a-InGaZnO4 (cooling rate 3 K/ps), O atom (bonded to 2 Ga and 2 Zn; 3.01 Å from the defect) at interstitial H (charge +1; as a hydroxyl; nearest metals Zn at 2.4 Å, Zn at 2.5 Å, In at 2.7 Å, Ga at 2.7 Å and Zn at 2.8 Å) / r²SCAN (remark: not checked against measurements; a learned potential made the glass; includes a lasting rearrangement of the glass; without the cell's charged background, about 0.2 eV higher per unit of positive charge; with the core hole its sign may differ) / initial-state O 1s binding-energy shift (relative to its element's mean in the defect-free film) 0.88 eV / initial-state O 1s binding-energy shift (relative to the same atom without the defect) 0.06 eV